Simulation summary

When the reaction vtms* → Si(CH3)3* + CH2CH* on Cu(111) (vtms: vinyltrimethylsilane, SiC5H12) is calculated with rev-vdW-DF2 (remark: not checked against measurements), the ΔrE for separately adsorbed species is 0.44 eV.

We ran r2SCAN+rVV10 on the reaction Si-O + CH3OH → Si-OCH3 + H-O of one molecule with one Si-O bond in SiO₂ with an amorphous structure (single typical site: bond length 1.63 Å, Si under attack with 4 O neighbors, departing O with 2 Si neighbors and a bond angle of 126°) (remark: this method missed its lab check on reaction energies; a learned potential made the glass) and found that its ΔEr with respect to the isolated gas molecule and the empty glass host (exothermic if < 0) is 0.69 eV.